We ran r2SCAN meta-GGA on the (112) surface of Zr2Ni2Si3 in Cmcm (no spin) and found that its work function is 4.25 eV.

When the (10-1) surface of alpha-SrSiO3 in C2/c is calculated with band alignment in G0W0 (on r2SCAN's bands), the ionisation energy by G0W0 at the most stable face is 9.19 eV and the electron affinity by G0W0 at the most stable face is 1.31 eV.

We ran r2SCAN meta-GGA on ReNi in Pm-3m, no. 221 and found that its density is 16.22 g/cm³, its energy above competing phases is 431 meV/atom, its cohesive energy is 5.75 eV/atom and its states at Fermi level is 1.43 per eV per atom.

When the Ni4Zn3Si(110) surface in Im-3m, no. 229 is calculated with r2SCAN meta-GGA (remark: on the Ni2ZnSi side of (110), nearest to Ni), the barrier to splitting gaseous H2 in r2SCAN is 0.097 eV.

We ran r2SCAN meta-GGA on TiIrCu in P6_3/mmc, no. 194 and found that its volume is 13.6 Å³ per atom.

When FeBe8Si7As12P4 in P1, no. 1 is calculated with HSE06 hybrid DFT, the calculated band gap is 0.00 eV.

We ran r2SCAN meta-GGA on a native O interstitial (O_i) in Gd2Si2O7 in P2_1/c, no. 14 and found that its binding energy of one added O atom is -1.64 eV, its volume that one added O atom takes up is 8.6 Å³ and its change of the cell's net moment with one O atom added is 0.00 μB.

When CoAlSi in P2_1/m, no. 11 is calculated with r2SCAN meta-GGA, the volume is 13.4 Å³ per atom.